Simulation summary

Compound; Space group; Case; Theory; Result
monoclinic Al7BN8; Cm, no. 8; Pt-for-Al substitution, an ordered alloy, on the 4b site with 4 N neighbours at a mean 1.90 Å; DFT-r2SCAN; "nearest-neighbor Pt-N distance (charge state +2) 2.00 Å; Pt dopant offset from the lattice site at q = +2 0.51 Å; nearest-neighbor Pt-N distance (charge state +1) 2.09 Å; Pt dopant offset from the lattice site at q = +1 0.48 Å; nearest-neighbor Pt-N distance (charge state 0) 2.09 Å; Pt dopant offset from the lattice site at q = 0 0.54 Å"
Ta3N5; Cmcm; Pt on Ta's site, on the 8f site with 6 N neighbours at a mean 2.09 Å; DFT-r2SCAN; "nearest-neighbor Pt-N distance (charge state +3) 2.04 Å; Pt dopant offset from the lattice site at q = +3 0.13 Å; nearest-neighbor Pt-N distance (charge state -1) 2.06 Å; Pt dopant offset from the lattice site at q = -1 0.10 Å; nearest-neighbor Pt-N distance (charge state -3) 2.01 Å; Pt dopant offset from the lattice site at q = -3 0.74 Å"